Computed values

compound  space group  system  method  remark  result  expt.
Mo8Ti2Ge3Si3  P1, #1  neutral silicon-site vacancy (site 2 of 2), 32-atom host supercell, chemical potentials taken from the elemental phases  r²SCAN+SOC  doubtful: it includes the strain energy of another functional's geometry  formation energy E_f 3.21 eV  -
CuInS2  Pnma  (110) surface, 9.2 Å film  BLYP  -  conduction band minimum below the vacuum level 4.34 eV  CuInS2 (chalcopyrite, I-42d): electron affinity = 4.04 eV